Crystal & Space group & Case & Functional & Distance between Au and its nearest neighbor N in the -2 charge state [Å] & Distance of the Au atom from the lattice site, charge -2 [Å] \\
\hline
monoclinic Al$_{7}$BN$_{8}$ & Cm & Au substituting for B, ordered alloy & DFT-HSE06 & 2.23 & 0.14 \\